Computed values

* Rh2O3(II)-type gallium sesquioxide, [001] axis strained by +2%, remaining dimensions unchanged: MACE-MPA-0 (machine-learned potential) lowest optical phonon at the zone centre (negative if imaginary) 123.5 cm⁻¹
* Sn3Ge2C [I-4m2, tetragonal], -1% uniaxial strain parallel to [001]: HSE06 (remark: without LO-TO splitting) highest zone-center phonon 464 cm⁻¹